Simulation summary

1. freestanding (111)-oriented nonpolar Pbcn ZrO2 thin film with a thickness of 3 cation layers, indexed on a 5.0 × 5.6 × 5.2 Å cell, bare: HSE06 on r2SCAN+rVV10 geometries (remark: not checked against measurements; the Pbcn crystal isn't quite a minimum; it may have no barrier to the lower form; only metastable; the k-mesh can miss a band edge) ionisation energy (face with the higher vacuum level) 7.84 eV, ionisation energy (face with the lower vacuum level) 7.34 eV, electron affinity (face with the higher vacuum level) 2.89 eV, electron affinity (face with the lower vacuum level) 2.40 eV, theoretical band gap (counting any surface states) 5.0 eV